Calculated properties

* Si: silicon with 1 Ga added and 3 Si removed, structure f39f40: PBEsol total energy change from the initial state -0.47 eV